Computed values

[r2SCAN+rVV10] rubidium erbium beryllium chloride (RbErBeCl6) in P1, ISPIN = 1: formation energy = -2.28 eV per atom
[r2SCAN meta-GGA] barium zirconium nitride (BaZr2N3) in P-3m1: K0 = 167 GPa
[r2SCAN meta-GGA] Mn2FeCo3AlSi in Pmm2: formation energy = -0.34 eV per atom
[GGA-PBEsol] titanium chromium carbide (Ti3Cr4C7) in R-3m: crystal density = 5.86 g/cm^3, ΔE vs. competing phases = 70 meV atom⁻¹, total DOS at the Fermi energy = 0.39 per eV per atom
[r2SCAN, from the optical spectrum] La2Ge3Te5Se5 in Pmn21, wavelength: 633, thickness: 10: ωp,intra = 5.22 eV
[the Boltzmann equation for a metal (on r2SCAN's electron-phonon coupling, with PBEsol's spin-orbit correction)] bismuth indium telluride (BiIn3Te2) in P-3m1, spin-orbit: if heavy: phonon contribution to the electrical resistivity at 300 K at the r2SCAN level, with any spin-orbit coupling (SOC) correction included = 32.28 micro-ohm cm, phonon-limited resistivity at 300 K along the most conductive direction (r2SCAN, with any spin-orbit correction) = 30.22 micro-ohm cm, ratio of worst-direction to best-direction resistivity in r2SCAN, after any SOC correction = 1.11, r2SCAN electron mean free path at 300 K, including any spin-orbit correction = 7.7 nm, electron transport relaxation time τtr at 300 K (Drude model, r2SCAN, incl. any SOC correction) = 7.5 fs, 300 K resistivity of 8-nm-wide square nanowires from r2SCAN, corrected for spin-orbit interaction where applicable = 61.7 micro-ohm cm
[r2SCAN+U with independent particles and r2SCAN+U's gap, at long wavelengths] Ca2La2TaNbV2O12 in Pc, gap: own, wavelength: 589, thickness: 30: zero-frequency IPA refractive index n(0) = 2.55, zero-frequency birefringence at the independent-particle level = 0.024
[r2SCAN meta-GGA] HfP2O6 in P21: ion-clamped dielectric constant = 3.00, frequency of the lowest Γ-point optical mode = 53 1/cm, ω_max(Γ) with LO–TO splitting = 1241 1/cm
[r2SCAN+rVV10, harmonic] hafnium titanium boride (HfTi2B6) in P6/mmm, element: Hf: RMS displacement of Hf along one axis at 298 K (r2SCAN) = 0.041 Å
[Eliashberg theory (on r2SCAN's linear response, with PBEsol's spin-orbit correction)] hafnium molybdenum nitride (HfMoN) in P4/nmm: λ⟨ω²⟩ (r2SCAN, with any SOC correction) = 459 meV², Allen-Dynes logarithmic average frequency ωln (r2SCAN, any SOC correction included) = 25.9 meV
[r2SCAN+rVV10] LiMg6Ga2AlTe9 in P2/c: crystal density = 4.05 g/cm^3, ΔE vs. competing phases = 15 meV atom⁻¹, energy of cohesion = 3.21 eV per atom
[r2SCAN meta-GGA] NaCoGeO4 in P21/m, temperature: 300: lattice contribution to the c-axis thermal conductivity at 300 K from Boltzmann transport theory at the r2SCAN level = 4.15 W m-1 K-1